First-principles data

| Compound | Symmetry | Method | Frequency of the lowest Γ-point optical mode (negative values denote imaginary frequencies) [cm^-1] |
|---|---|---|---|
| ZnGeN2 | R3m | DFT-PBE | 121.9 |